Task: estimate the LDA result for a neutral niobium antisite on the cobalt site (Nb_Co) in cubic Laves phase NbCo₂ (24-atom supercell) (remark: doubtful).
Answer: M_tot per cell 0.015 μ_B

Q: What does r2SCAN+D3(BJ) give for Zn substituting for Al in GaAlO3 [R-3] (7.14% Zn)?
A: The M_tot per cell is 1 μ_B and the maximum local spin moment is 0.146 μ_B.

Q: What does PBE+D3(BJ) give for an antimony-on-sulfur substitution (Sb_S) (site 3 of 5) in Sn₃S₅Se [P3m1] (x_Sb = 5%) (remark: doubtful)?
A: The M_tot per cell is 0.119 μ_B and the maximum local spin moment is 0.020 μ_B.

Task: estimate the PW91 result for a nitrogen-on-oxygen substitution (N_O) in KSrCO₃F [P6̄m2] (1 in every 18 substituted).
Answer: M_tot per cell 1 μ_B and maximum local spin moment 0.765 μ_B

Q: What does r2SCAN give for a neutral silver vacancy defect (Vac_Ag) in scheelite-type AgReO₄ (24-atom supercell)?
A: The M_tot per cell is 0.999 μ_B and the maximum local spin moment is 0.229 μ_B.

Task: estimate the rSCAN result for a neutral phosphorus vacancy defect (Vac_P) (site 1 of 2) in B₃P₂Sb [P3m1] (24-atom supercell).
Answer: M_tot per cell 1 μ_B and maximum local spin moment 0.340 μ_B

Q: What does PBEsol+U give for a neutral Cu interstitial in K2MgZnF6 [Fm-3m] (30-atom cell) (remark: doubtful)?
A: The M_tot per cell is 0.997 μ_B and the maximum local spin moment is 0.310 μ_B.

Q: What does PBEsol give for a copper-on-cadmium substitution (Cu_Cd) in rock-salt CdS [Fm3̄m] (1 in every 16 substituted) (remark: doubtful: the moment doesn't fit the electron count, so bands are partly filled on this k-mesh)?
A: The M_tot per cell is 0.852 μ_B and the maximum local spin moment is 0.277 μ_B.

Q: What does SCAN give for a neutral Cd vacancy (site 5 of 6) in Cd3SSe2 [Cm] (24-atom cell) (remark: doubtful: the moment doesn't fit the electron count, so bands are partly filled on this k-mesh)?
A: The M_tot per cell is 1.569 μ_B and the maximum local spin moment is 0.219 μ_B.

Task: estimate the LDA result for an iron-on-indium substitution (Fe_In) (next to 1 As and 3 P) in CuPt-ordered InP₀.₅As₀.₅ (1 in every 14 substituted) (remark: doubtful: the moment doesn't fit the electron count, so bands are partly filled on this k-mesh).
Answer: M_tot per cell 4.25 μ_B and maximum local spin moment 2.881 μ_B

Task: estimate the PBE result for an antimony-on-titanium substitution (Sb_Ti) in ilmenite-type ZnTiO₃ [R3̄] (1 in every 8 substituted).
Answer: M_tot per cell 0.927 μ_B and maximum local spin moment 0.101 μ_B

Task: estimate the PBEsol+D3(BJ) result for a selenium-on-chlorine substitution (Se_Cl) in CdCl2-type MgCl₂ (3.12% Se-doped, under +2% (0001) epitaxial strain).
Answer: M_tot per cell 1 μ_B and maximum local spin moment 0.686 μ_B

Task: estimate the r2SCAN result for a lead-on-indium substitution (Pb_In) in ordered Sc₀.₆In₀.₄N [C2/m] (1 in every 6 substituted) (remark: doubtful: the moment doesn't fit the electron count, so bands are partly filled on this k-mesh).
Answer: M_tot per cell 0.778 μ_B and maximum local spin moment 0.113 μ_B

Task: estimate the PBE result for a gallium-on-silicon substitution (Ga_Si) in low cristobalite (SiO₂) (1 in every 8 substituted).
Answer: M_tot per cell 0.998 μ_B and maximum local spin moment 0.122 μ_B

Q: What does PBEsol give for a neutral nitrogen vacancy defect (Vac_N) (site 2 of 6) in ScGa₂Al₃N₆ [Cm] (36-atom supercell) (remark: doubtful)?
A: The M_tot per cell is 0.333 μ_B and the maximum local spin moment is 0.017 μ_B.

Q: What does r2SCAN+D3(BJ)-ATM give for a neutral gallium vacancy defect (Vac_Ga) in 3R-CuGaO₂ (28-atom supercell)?
A: The M_tot per cell is 3 μ_B and the maximum local spin moment is 0.344 μ_B.

Q: What does WC give for a neutral Ga vacancy (site 2 of 3) in Ga3AlN4 [P3m1] (32-atom cell) (remark: doubtful: the moment doesn't fit the electron count, so bands are partly filled on this k-mesh)?
A: The M_tot per cell is 2.845 μ_B and the maximum local spin moment is 0.575 μ_B.

Task: estimate the PW91 result for a neutral aluminum vacancy defect (Vac_Al) (4-fold site) in InGaAl₂O₆ [Cm] (30-atom supercell).
Answer: M_tot per cell 2.999 μ_B and maximum local spin moment 0.463 μ_B

Task: estimate the AM05 result for a niobium-on-titanium substitution (Nb_Ti) in cubic SrTiO₃ [Pm3̄m] (1 in every 8 substituted) (remark: doubtful).
Answer: M_tot per cell 0.114 μ_B and maximum local spin moment 0.028 μ_B

Task: estimate the PBEsol result for a niobium-on-titanium substitution (Nb_Ti) (site 3 of 4) in TiSiC₂ [P3m1] (1 in every 12 substituted) (remark: doubtful).
Answer: M_tot per cell 0.106 μ_B and maximum local spin moment 0.014 μ_B

Q: What does LDA give for an indium-on-tin substitution (In_Sn) (next to 1 Ge and 3 Si) in ordered Sn₀.₂₅Ge₀.₃₇₅Si₀.₃₇₅ [P3m1] (x_In = 25%) (remark: doubtful)?
A: The M_tot per cell is 0.140 μ_B and the maximum local spin moment is 0.028 μ_B.

Q: What does PBE give for a bismuth-on-manganese substitution (Bi_Mn) in MgMnTe₂ [P4̄m2] (1 in every 8 substituted)?
A: The M_tot per cell is 4 μ_B and the maximum local spin moment is 4.194 μ_B.

Task: estimate the r2SCAN result for a neutral F vacancy in matlockite-type BaFCl [P4/nmm] (24-atom cell).
Answer: M_tot per cell 0.999 μ_B and maximum local spin moment 0.031 μ_B

Task: estimate the r2SCAN+D4 result for a neutral nitrogen vacancy defect (Vac_N) (site 4 of 4) in MgZnSi₂N₄ [P2₁] (32-atom supercell).
Answer: M_tot per cell 1 μ_B and maximum local spin moment 0.155 μ_B

Task: estimate the LDA result for neutral interstitial hydrogen (Hᵢ) in ordered Hf₀.₇₅Zr₀.₂₅S₂ [P3̄m1] (36-atom supercell) (remark: doubtful).
Answer: M_tot per cell 0.346 μ_B and maximum local spin moment 0.054 μ_B

Q: What does PBEsol give for an antimony-on-silicon substitution (Sb_Si) in orthorhombic MgSiN₂ [Pna2₁] (1 in every 8 substituted)?
A: The M_tot per cell is 0.999 μ_B and the maximum local spin moment is 0.177 μ_B.

Q: What does PBE give for a carbon-on-nitrogen substitution (C_N) (site 3 of 6) in ordered Sc₀.₅Al₀.₅N [P3m1] (1 in every 18 substituted)?
A: The M_tot per cell is 1 μ_B and the maximum local spin moment is 0.317 μ_B.

Q: What does PBE give for a neutral zirconium vacancy defect (Vac_Zr) in ordered Hf₀.₅Zr₀.₅O₂ [P4̄m2] (24-atom supercell)?
A: The M_tot per cell is 4 μ_B and the maximum local spin moment is 0.643 μ_B.

Q: What does PBE+D3 give for a silicon-on-antimony substitution (Si_Sb) (3-fold site) in a sheet of Bi₂Sb₂SeTe₂S₃ (x_Si = 25%)?
A: The M_tot per cell is 1 μ_B and the maximum local spin moment is 0.169 μ_B.

Q: What does PBE give for a tin-on-antimony substitution (Sn_Sb) in In₃As₂Sb [I4̄m2] (1 in every 5 substituted) (remark: doubtful)?
A: The M_tot per cell is 0.001 μ_B and the maximum local spin moment is 0.000 μ_B.

Task: estimate the PBEsol result for a neutral barium vacancy defect (Vac_Ba) in Ba₂CaWO₆ [I4/m] (40-atom supercell).
Answer: M_tot per cell 2 μ_B and maximum local spin moment 0.122 μ_B

Q: What does WC give for a hafnium-on-yttrium substitution (Hf_Y) in YAlO₃ [R32] (1 in every 8 substituted)?
A: The M_tot per cell is 1 μ_B and the maximum local spin moment is 0.413 μ_B.